DFT results

[r²SCAN] InGa2CrSe6 [C2/c]: number of electrons in occupied 3d states per Cr atom = 4.7, DOS-weighted average of E − E_VBM over occupied Cr 3d states = -2.35 eV, number of electrons in occupied 4p states per Se atom = 4.5, DOS-weighted average of E − E_VBM over occupied Se 4p states = -2.66 eV
[r²SCAN] Hf3Pt2Si3 [Cmcm]: number of electrons in occupied 5d states per Hf atom = 3.2, DOS-weighted average of E − E_F over occupied Hf 5d states = -2.70 eV, number of electrons in occupied 5d states per Pt atom = 8.9, DOS-weighted average of E − E_F over occupied Pt 5d states = -4.74 eV, number of electrons in occupied 3p states per Si atom = 3.0, DOS-weighted average of E − E_F over occupied Si 3p states = -4.32 eV
[r²SCAN] Sr3Tl2Pb [Cmmm]: number of electrons in occupied 6s states per Tl atom = 1.7, DOS-weighted average of E − E_F over occupied Tl 6s states = -6.49 eV, number of electrons in occupied 6p states per Tl atom = 2.5, DOS-weighted average of E − E_F over occupied Tl 6p states = -1.22 eV, number of electrons in occupied 6s states per Pb atom = 1.8, DOS-weighted average of E − E_F over occupied Pb 6s states = -8.42 eV
[r2SCAN+U+rVV10] C12H24Cl2N4NiO18Sr2 [P-1]: number of electrons in occupied 3d states per Ni atom = 8.2, DOS-weighted average of E − E_VBM over occupied Ni 3d states = -2.46 eV, number of electrons in occupied 2p states per C atom = 2.1, DOS-weighted average of E − E_VBM over occupied C 2p states = -5.47 eV, number of electrons in occupied 2p states per O atom = 4.9, DOS-weighted average of E − E_VBM over occupied O 2p states = -3.60 eV
[r2SCAN+rVV10] CsRbK2OI2 [I4mm]: number of electrons in occupied 2p states per O atom = 5.4, DOS-weighted average of E − E_VBM over occupied O 2p states = -0.28 eV, number of electrons in occupied 5p states per I atom = 5.7, DOS-weighted average of E − E_VBM over occupied I 5p states = -3.30 eV
[r2SCAN+rVV10] Tl2GeTeO6 [R3]: number of electrons in occupied 6s states per Tl atom = 1.7, DOS-weighted average of E − E_VBM over occupied Tl 6s states = -3.42 eV, number of electrons in occupied 6p states per Tl atom = 0.7, DOS-weighted average of E − E_VBM over occupied Tl 6p states = -3.34 eV, number of electrons in occupied 4s states per Ge atom = 0.6, DOS-weighted average of E − E_VBM over occupied Ge 4s states = -8.69 eV
[r²SCAN] La3MgNi8 [R3m]: number of electrons in occupied 5d states per La atom = 2.7, DOS-weighted average of E − E_F over occupied La 5d states = -2.80 eV, number of electrons in occupied 4f states per La atom = 0.3, DOS-weighted average of E − E_F over occupied La 4f states = -1.85 eV, number of electrons in occupied 3d states per Ni atom = 8.9, DOS-weighted average of E − E_F over occupied Ni 3d states = -1.83 eV
[r2SCAN+rVV10] Fr2AgCl7 [I4/mmm]: number of electrons in occupied 4d states per Ag atom = 9.3, DOS-weighted average of E − E_VBM over occupied Ag 4d states = -3.95 eV, number of electrons in occupied 3p states per Cl atom = 5.4, DOS-weighted average of E − E_VBM over occupied Cl 3p states = -1.60 eV
[r²SCAN] YAg3S3 [R-3]: number of electrons in occupied 4d states per Ag atom = 9.8, DOS-weighted average of E − E_VBM over occupied Ag 4d states = -3.43 eV, number of electrons in occupied 4d states per Y atom = 1.8, number of electrons in occupied 3p states per S atom = 4.9, DOS-weighted average of E − E_VBM over occupied S 3p states = -2.73 eV
[r²SCAN] Y2Au4Zn [C2/m]: number of electrons in occupied 4d states per Y atom = 2.3, DOS-weighted average of E − E_F over occupied Y 4d states = -2.81 eV, number of electrons in occupied 5d states per Au atom = 9.6, DOS-weighted average of E − E_F over occupied Au 5d states = -4.89 eV, number of electrons in occupied 3d states per Zn atom = 10, DOS-weighted average of E − E_F over occupied Zn 3d states = -7.58 eV
[r²SCAN] Cu4ZnS4 [I-42m]: number of electrons in occupied 3d states per Cu atom = 9.6, DOS-weighted average of E − E_F over occupied Cu 3d states = -2.36 eV, number of electrons in occupied 3d states per Zn atom = 10, DOS-weighted average of E − E_F over occupied Zn 3d states = -7.67 eV, number of electrons in occupied 3p states per S atom = 5.0, DOS-weighted average of E − E_F over occupied S 3p states = -3.74 eV
[r²SCAN] SrRu2Al2B [P4/mmm]: number of electrons in occupied 4d states per Ru atom = 7.5, DOS-weighted average of E − E_F over occupied Ru 4d states = -2.61 eV, number of electrons in occupied 3p states per Al atom = 2.1, DOS-weighted average of E − E_F over occupied Al 3p states = -2.65 eV, number of electrons in occupied 2p states per B atom = 2.3, DOS-weighted average of E − E_F over occupied B 2p states = -3.54 eV